First-principles data

Within ωB97X-D3(BJ), the product-side complex in the gas-phase protolytic ligand exchange RuH(O)F₃ + H₂ → RuH₂(O)F₂ + HF (singlet) is found to have a Hirshfeld charge of the first reactant fragment of -0.17 e.